Simulation summary

V6MnIn (Pm-3) was studied in r2SCAN, where its a equals 4.783 Å.
The point defect Si_O in hexagonal perovskite BaNiO3 (1 of 18 replaced) was studied in r2SCAN, where its total magnetization of the cell equals 4 μB and its largest single-site spin moment (m_max) equals 0.805 μB.
Pb5Se2Te3 (I4/mmm) was studied in PBEsol, where its ΔEf equals -0.42 eV/atom.
Within SOGGA, a thin film exposing the (001) face of Ti-Mo-Mn compound Ti5MoMn6 (thickness ≈ 12 Å, indexed as {110} in the underlying cubic cell) is found to have a net magnetization of 0.32 Bohr magnetons per atom.
Within MS-PBEl, Ge substituting for Ga in GaAl5 (P-3m1) (1 in 4) is found to have a mean density of states in a window of roughly ±0.4 eV centred on EF of 0.411 states/eV per atom.
SrYCuSeTe2 (#63) was studied in r2SCAN, where its average volume per atom equals 27.8 Å³ per atom.
The (100) surface of MnAg3Se4 (I-42m) (8.8 Å film) was studied in AM05 (remark: doubtful: it includes the strain energy of another functional's geometry), where its surface energy per unit area equals 0.14 J/m2.
The (110) facet of Ir-In compound IrIn2 (#225) (film 11.2 angstroms in thickness) was studied in PBEsol (remark: doubtful), where its mean density of states in a window of roughly ±0.2 eV centred on EF equals 0.458 states/eV per atom.